Computed values

Task: estimate the r2SCAN meta-GGA result for Rh7Ga (space group Fm-3m).
Answer: length of lattice vector a 7.598 Å

Task: estimate the HSE06 hybrid DFT result for Bi substituting for Te (next to 2 Cu and 2 Zr) in Cu2ZrTe3 (space group C2/m) (1 in 12) (remark: doubtful: it includes the strain energy of another functional's geometry).
Answer: ΔE_sub 2.02 eV

Task: estimate the HSE06 hybrid DFT result for the Ga4 N1 P3(11-20) surface (space group #156) (7.4 Å slab).
Answer: conduction band minimum below the vacuum level 3.60 eV

Task: estimate the DD-RSH-CAM result for a neutral Mn_Ni center in F6 Mn1 Ni1 (space group #148) (32-atom host supercell) (remark: doubtful).
Answer: theoretical widest gap in the density of states around EF 2.418 eV

Task: estimate the PET-MAD-S 1.6 (machine-learned potential) result for Ga2 Ir1 Sc1 (space group #63) (remark: without LO-TO splitting).
Answer: maximum zone-center phonon frequency (no LO-TO splitting) 234 cm^-1

Task: estimate the vdW-DF-cx result for the Cu4 Rh1 Zn5(101) surface (space group #123) (5.8 Å slab) (remark: doubtful: it includes the strain energy of another functional's geometry).
Answer: surface energy per unit area 2.22 J m⁻²

Task: estimate the WC result for a Hf_Zr center (next to 6 Au and 4 Pt) in Au3 Pt1 Zr2 (space group #99) (1/8 substitution).
Answer: density of electronic states g(E) within roughly 0.4 eV on either side of the Fermi level 0.408 states/eV per atom

Task: estimate the r2SCAN meta-GGA result for a neutral Re_Si center (6-fold site) in Re1 Si1 Ta1 (space group #157) (27-atom host supercell).
Answer: density of electronic states g(E) within roughly 0.4 eV on either side of the Fermi level 0.513 states/eV per atom

Q: What does HSE06 hybrid DFT give for a Sn_Ga center in Ga1 Pd5 Y1 (space group #123) (1/4 substitution)?
A: The density of electronic states g(E) within roughly 0.4 eV on either side of the Fermi level is 0.218 states/eV per atom.

Task: estimate the r²SCAN-L result for an ultrathin sheet of Hf1 Se2 Te2 Ti1 (space group #8) (1 ML).
Answer: density of electronic states g(E) within roughly 0.2 eV on either side of the Fermi level 0.250 states/eV per atom

Q: What does HSE06 hybrid DFT give for the Ag2 Cd1 Se2 Si1 Te2(110) surface (space group #42) (9.1 Å slab)?
A: The conduction band minimum below the vacuum level is 3.97 eV.

Task: estimate the N12 result for a Ga_In center in Hf1 In1 Mg2 (space group #123) (1/8 substitution).
Answer: density of electronic states g(E) within roughly 0.4 eV on either side of the Fermi level 0.434 states/eV per atom

Task: estimate the r²SCAN+SOC result for a Sn_Ti center in L12 titanium trialuminide (1/8 substitution).
Answer: density of electronic states g(E) within roughly 0.4 eV on either side of the Fermi level 0.518 states/eV per atom

Task: estimate the r2SCAN meta-GGA result for Zr2Pt2SiGe (space group Pmn21).
Answer: theoretical density 11.12 g/cm^3, mean distance to the closest neighbouring atom 2.600 Å, length of lattice vector a 3.947 Å, b 6.677 Å, lattice parameter c 7.628 Å and average distance between Si and its 9 nearest neighbours 2.673 Å

Task: estimate the DFT (PBEsol) result for a neutral V_Sc center in P1 Pt5 Sc1 (space group #123) (28-atom cell, chemical potentials of the pure elements).
Answer: energy of formation 5.32 eV

Q: What does MACE-MPA-0 (machine-learned potential) give for Pd2 Zn5 (space group #127)?
A: The bulk elastic modulus is 101 GPa.

Task: estimate the LAK result for a Bi_Mg center (site 1 of 2) in Mg3 Pb5 S8 (space group #38) (1/6 substitution) (remark: doubtful: it includes the strain energy of another functional's geometry).
Answer: ΔE_sub 3.33 eV

Q: What does r²SCAN+SOC give for Sb1 Sc5 Te5 (space group #2)?
A: The density of electronic states g(E) within roughly 0.4 eV on either side of the Fermi level is 0.431 states/eV per atom.

Task: estimate the mBEEF result for TaZn (space group P4/nmm).
Answer: volume 16.4 Å³/atom

Task: estimate the r2SCAN meta-GGA result for a Si_As center in a sheet of As1 In1 S3 (1/4 substitution).
Answer: length of lattice vector a 3.674 Å, b 6.331 Å, vertical height h between the lowest and highest atoms 6.289 Å, avg. dopant–NN distance (3 neighbors) 2.288 Å and change in the in-plane area per atom -1.106 %

Q: What does r²SCAN+SOC give for a Sn_Zr center (6-fold site) in Al1 N2 Zr3 (space group #194) (1/24 substitution) (remark: doubtful: the cell's symmetry or starting geometry may have kept it from a lower structure)?
A: The density of electronic states g(E) within roughly 0.4 eV on either side of the Fermi level is 0.434 states/eV per atom.

Q: What does HSE06 hybrid DFT give for Al1 As4 Ga4 Sb1 (space group #160)?
A: The enthalpy of formation is -0.43 eV/atom.

Q: What does HISS give for the Cl1 Cs5 F4(100) surface (space group #12) (12.5 Å slab)?
A: The theoretical minimum direct energy gap is 5.445 eV.

Task: estimate the HSE06 hybrid DFT result for Nb5 S4 (space group #87).
Answer: density of electronic states g(E) within roughly 0.4 eV on either side of the Fermi level 0.367 states/eV per atom